First-principles data

Q: What does MS-B86bl give for Mg4Sc3TiRh4Pt4 in P-42m (remark: doubtful: it includes the strain energy of another functional's geometry)?
A: The MgScRhPt–MgTiRhPt mixing energy (P-42m endmembers as reference) is -3.663 meV per atom.

Q: What does PET-OMAD-S (machine-learned potential) give for Mg4ScTi3Rh4Pt4 in P-42m (remark: doubtful: the cell and its end members may not have kept one structure)?
A: The MgScRhPt–MgTiRhPt mixing energy (P-42m endmembers as reference) is 0.287 meV per atom.